Simulation summary

[DFT (r2SCAN)] Ba₃Ag₃In₈ (space group Immm): imaginary part of the dielectric constant due to interband transitions at 0.5 eV = 37, imaginary part of the dielectric constant due to interband transitions at 0.75 eV = 44, imaginary part of the dielectric constant due to interband transitions at 1 eV = 39, imaginary part of the dielectric constant due to interband transitions at 1.25 eV = 33, imaginary part of the dielectric constant due to interband transitions at 1.5 eV = 30, imaginary part of the dielectric constant due to interband transitions at 2 eV = 22
[DFT (r2SCAN)] Ca3Pd7In2 (space group R-3m): imaginary part of the dielectric constant due to interband transitions at 3 eV = 8.4, imaginary part of the dielectric constant due to interband transitions at 5 eV = 4.7
[DFT (r2SCAN)] HfPt₂Ag (space group I4/mmm): imaginary part of the dielectric constant due to interband transitions at 3 eV = 16, imaginary part of the dielectric constant due to interband transitions at 5 eV = 9.7
[DFT (r2SCAN)] Mg3Pd12Ag (space group P4/mmm): imaginary part of the dielectric constant due to interband transitions at 0.5 eV = 82, imaginary part of the dielectric constant due to interband transitions at 0.75 eV = 52, imaginary part of the dielectric constant due to interband transitions at 1 eV = 30, imaginary part of the dielectric constant due to interband transitions at 1.25 eV = 21, imaginary part of the dielectric constant due to interband transitions at 1.5 eV = 19, imaginary part of the dielectric constant due to interband transitions at 2 eV = 15
[DFT (r2SCAN)] 4H-Ag (space group P63/mmc): imaginary part of the dielectric constant due to interband transitions at 0.5 eV = 0.80, imaginary part of the dielectric constant due to interband transitions at 0.75 eV = 1.3, imaginary part of the dielectric constant due to interband transitions at 1 eV = 1.7, imaginary part of the dielectric constant due to interband transitions at 1.25 eV = 6.1, imaginary part of the dielectric constant due to interband transitions at 1.5 eV = 2.4, imaginary part of the dielectric constant due to interband transitions at 2 eV = 1.1
[r²SCAN+rVV10] Ni2IrTe6 (space group C2/m): imaginary part of the dielectric constant due to interband transitions at 3 eV = 9.8, imaginary part of the dielectric constant due to interband transitions at 5 eV = 6.6
[DFT (r2SCAN)] CaMg₂Zn₂In₂ (space group R3̄m): imaginary part of the dielectric constant due to interband transitions at 0.5 eV = 13, imaginary part of the dielectric constant due to interband transitions at 0.75 eV = 16, imaginary part of the dielectric constant due to interband transitions at 1 eV = 25, imaginary part of the dielectric constant due to interband transitions at 1.25 eV = 44, imaginary part of the dielectric constant due to interband transitions at 1.5 eV = 35, imaginary part of the dielectric constant due to interband transitions at 2 eV = 26
[r²SCAN+rVV10] Y₄Se₃ (space group R3̄m): imaginary part of the dielectric constant due to interband transitions at 3 eV = 3.2, imaginary part of the dielectric constant due to interband transitions at 5 eV = 5.7
[DFT (r2SCAN)] Er₃Ni₇B₂ (space group P6₃/mmc): imaginary part of the dielectric constant due to interband transitions at 3 eV = 12, imaginary part of the dielectric constant due to interband transitions at 5 eV = 6.9
[DFT (r2SCAN)] Zr₃GeAs₂ (space group Immm): imaginary part of the dielectric constant due to interband transitions at 0.5 eV = 16, imaginary part of the dielectric constant due to interband transitions at 0.75 eV = 11, imaginary part of the dielectric constant due to interband transitions at 1 eV = 9.5, imaginary part of the dielectric constant due to interband transitions at 1.25 eV = 10, imaginary part of the dielectric constant due to interband transitions at 1.5 eV = 11, imaginary part of the dielectric constant due to interband transitions at 2 eV = 13
[DFT (r2SCAN)] NiRu₃As₆P₂ (space group P2/m): imaginary part of the dielectric constant due to interband transitions at 3 eV = 16, imaginary part of the dielectric constant due to interband transitions at 5 eV = 15
[DFT (r2SCAN)] CaAg9Bi2 (space group R-3m): imaginary part of the dielectric constant due to interband transitions at 0.5 eV = 116, imaginary part of the dielectric constant due to interband transitions at 0.75 eV = 61, imaginary part of the dielectric constant due to interband transitions at 1 eV = 43, imaginary part of the dielectric constant due to interband transitions at 1.25 eV = 37, imaginary part of the dielectric constant due to interband transitions at 1.5 eV = 30, imaginary part of the dielectric constant due to interband transitions at 2 eV = 13
[DFT (r2SCAN)] Zr₆AuC₄ (space group Cmcm): imaginary part of the dielectric constant due to interband transitions at 0.5 eV = 54, imaginary part of the dielectric constant due to interband transitions at 0.75 eV = 42, imaginary part of the dielectric constant due to interband transitions at 1 eV = 32, imaginary part of the dielectric constant due to interband transitions at 1.25 eV = 25, imaginary part of the dielectric constant due to interband transitions at 1.5 eV = 15, imaginary part of the dielectric constant due to interband transitions at 2 eV = 13
[DFT (r2SCAN)] Ba₃RhCu (space group P2₁/m): imaginary part of the dielectric constant due to interband transitions at 0.5 eV = 41, imaginary part of the dielectric constant due to interband transitions at 0.75 eV = 26, imaginary part of the dielectric constant due to interband transitions at 1 eV = 21, imaginary part of the dielectric constant due to interband transitions at 1.25 eV = 19, imaginary part of the dielectric constant due to interband transitions at 1.5 eV = 16, imaginary part of the dielectric constant due to interband transitions at 2 eV = 15
[DFT (r2SCAN)] Hf₂ZrBi (space group P2₁/m): imaginary part of the dielectric constant due to interband transitions at 3 eV = 15, imaginary part of the dielectric constant due to interband transitions at 5 eV = 11
[DFT (r2SCAN)] HfTaNi4 (space group Imma): imaginary part of the dielectric constant due to interband transitions at 0.5 eV = 37, imaginary part of the dielectric constant due to interband transitions at 0.75 eV = 28, imaginary part of the dielectric constant due to interband transitions at 1 eV = 14, imaginary part of the dielectric constant due to interband transitions at 1.25 eV = 12, imaginary part of the dielectric constant due to interband transitions at 1.5 eV = 13, imaginary part of the dielectric constant due to interband transitions at 2 eV = 13
[DFT (r2SCAN)] LaScSi (space group I4/mmm): imaginary part of the dielectric constant due to interband transitions at 3 eV = 11, imaginary part of the dielectric constant due to interband transitions at 5 eV = 8.8
[DFT (r2SCAN)] Cu2Au8Sn (space group C2/m): imaginary part of the dielectric constant due to interband transitions at 0.5 eV = 123, imaginary part of the dielectric constant due to interband transitions at 0.75 eV = 72, imaginary part of the dielectric constant due to interband transitions at 1 eV = 35, imaginary part of the dielectric constant due to interband transitions at 1.25 eV = 23, imaginary part of the dielectric constant due to interband transitions at 1.5 eV = 15, imaginary part of the dielectric constant due to interband transitions at 2 eV = 9.2
[DFT (r2SCAN)] NiSnSe₄ (space group Imma): imaginary part of the dielectric constant due to interband transitions at 0.5 eV = 2.7, imaginary part of the dielectric constant due to interband transitions at 0.75 eV = 6.6, imaginary part of the dielectric constant due to interband transitions at 1 eV = 19, imaginary part of the dielectric constant due to interband transitions at 1.25 eV = 16, imaginary part of the dielectric constant due to interband transitions at 1.5 eV = 16, imaginary part of the dielectric constant due to interband transitions at 2 eV = 9.4
[DFT (r2SCAN)] Ca2Au5Ga4 (space group Fmmm): imaginary part of the dielectric constant due to interband transitions at 0.5 eV = 103, imaginary part of the dielectric constant due to interband transitions at 0.75 eV = 61, imaginary part of the dielectric constant due to interband transitions at 1 eV = 51, imaginary part of the dielectric constant due to interband transitions at 1.25 eV = 35, imaginary part of the dielectric constant due to interband transitions at 1.5 eV = 22, imaginary part of the dielectric constant due to interband transitions at 2 eV = 12
[DFT (r2SCAN)] Y₂IrAuAl₄ (space group Amm2): imaginary part of the dielectric constant due to interband transitions at 3 eV = 12, imaginary part of the dielectric constant due to interband transitions at 5 eV = 9.2
[DFT (r2SCAN)] Cu₆InO₈ (space group Fm3̄m): imaginary part of the dielectric constant due to interband transitions at 3 eV = 5.4, imaginary part of the dielectric constant due to interband transitions at 5 eV = 3.0
[DFT (r2SCAN)] HfTaIr₂ (space group P4/mmm): imaginary part of the dielectric constant due to interband transitions at 0.5 eV = 64, imaginary part of the dielectric constant due to interband transitions at 0.75 eV = 27, imaginary part of the dielectric constant due to interband transitions at 1 eV = 11, imaginary part of the dielectric constant due to interband transitions at 1.25 eV = 9.8, imaginary part of the dielectric constant due to interband transitions at 1.5 eV = 12, imaginary part of the dielectric constant due to interband transitions at 2 eV = 16
[DFT (r2SCAN)] Zr₆WRh₅ (space group Immm): imaginary part of the dielectric constant due to interband transitions at 3 eV = 16, imaginary part of the dielectric constant due to interband transitions at 5 eV = 14